DFT results

PBEsol run on B20 NiSi in P213, (001) surface, 6.8 Å film finished: density of states within about 0.2 eV of the Fermi level = 0.389 states/eV per atom
r2SCAN+D3(BJ) run on SrBiO2Cl in Cmcm, No. 63, (1 0 0) slab, 8.5 Å thick layer (remark: doubtful: it includes the strain energy of another functional's geometry) finished: surface energy = 1.2 J/m2
LDA run on InGaO2 in R3m, No. 160 finished: volume = 14 Å³/atom
PBE run on CdNiO2 in R-3m, No. 166, neutral Vac_Cd, 32-atom cell, μi = μi(pure element) (remark: doubtful) finished: formation energy = 0.9 eV
r2SCAN run on ZrSnS4, (110)-oriented film, approximately 8 Å thick, {100} in cubic notation, with selenium replacing the outermost sulfur finished: electron affinity = 5.3 eV
r2SCAN run on Ga2AlPAs2 in Imm2, No. 44, neutral P_As, 30-atom cell, μi = μi(pure element) (remark: doubtful: it includes the strain energy of another functional's geometry) finished: formation energy = -0.1 eV
AM05 run on Li4Ga2AlInO8 in C2, No. 5 finished: computed band gap = 2.8 eV
LDA run on Ga4AlP5 in R3m, No. 160, (11-20) slab, 5.7 Å thick layer finished: ionization potential = 5.6 eV
PBE0+D3(BJ)-ATM run on SnGe2O6 in C2/c, No. 15 finished: computed widest gap near the Fermi level = 4.965 eV, computed gap between filled and empty levels = 4.965 eV
MACE-MPA-0 (machine-learned potential) run on Al3GaAs4 in P-43m, No. 215 finished: bulk modulus = 79 GPa
PBEsol run on InAlGa4N6 in Cm, No. 8 finished: volume = 12 Å³/atom
r2SCAN+rVV10 run on HfTa2C3 in Immm, No. 71, (0 0 1) slab, 19.2 Å thick layer (remark: doubtful: it includes the strain energy of another functional's geometry) finished: surface energy = 4.2 J/m2
r2SCAN run on ScSbSe2Te in R3m, No. 160, two-dimensional crystal, thickness of 2 layers (remark: doubtful) finished: ionization potential = 5.9 eV
PBE run on indium arsenide, Ge_As, site fraction 1/16 finished: lattice constant a = 6.192 Å, mean distance from the doped site to its 4 nearest neighbours = 2.648 Å, change in volume per atom = 0.103 %
rev-vdW-DF2 run on α-arsenic, two-dimensional crystal, thickness of 4 layers finished: mean distance to the nearest neighbour = 2.540 Å, height between the outermost atoms = 12.09 Å, mean spacing of the layers = 3.586 Å
PET-OMAD-S (machine-learned potential) run on Zn4Te2SSe in Amm2, No. 38 finished: transverse speed of sound in a polycrystal = 2.220 km/s, elastic Debye temperature = 255.0 K